Computed values

HSE12 run on chromium selenide bromide (CrSeBr) (C2/m, monoclinic), 120° spiral spin structure finished: calculated E_gap = 2.29 eV
vdW-DF-cx run on C14H14N4O6 (P-1), +3% uniaxial strain along [100] finished: calculated E_gap = 1.83 eV